Computed values

HSE06 predicts that O-deficient site (V_O) with added F close to the a-La₂O₃/a-HfO₂ interface (d_int = 0.5 Å (in a-HfO₂, from interface #1)) (remark: one site in one model; not checked against measurements) has a binding energy (positive if bound) relative to interstitial F 5.8 Å into the amorphous HfO2 (Fermi level at the CBM of amorphous La2O3) of -0.93 eV.